First-principles data

Task: estimate the r2SCAN on r2SCAN+rVV10 geometries result for a surface Ni atom (bonded to 6 Al and 3 Ni, and to S of the adsorbate; 0.1 Å above the adsorbate-free surface's top heavy atom) beside reacted SF6 (split into F3S (on Ni) and 3 × F (on Al)) on pristine NiAl(110) (adsorbed at a surface density of 1.08 × 10¹⁴ per cm²) (remark: other products may be lower).
Answer: Ni Bader charge (ground state) -1.28 e and net Bader charge of the core-ionized nickel atom, core-hole charge included -0.70 e

Q: What does r2SCAN on r2SCAN+rVV10 geometries give for a surface Ni atom (bonded to H and 4 Si, and to Si of the adsorbate; 0.3 Å above the adsorbate-free surface's top heavy atom) beside intact adsorbed SiH(NMe2)3 on clean NiSi(010) (Pnma setting, b the shortest axis) (adsorbed at a surface density of 0.89 × 10¹⁴ per cm²) (remark: the thin slab distorts; the surface is metastable, as it has a lower form; at best metastable, as a reacted form is lower)?
A: The Ni Bader charge (ground state) is -0.52 e and the net Bader charge of the core-ionized nickel atom, core-hole charge included is -0.14 e.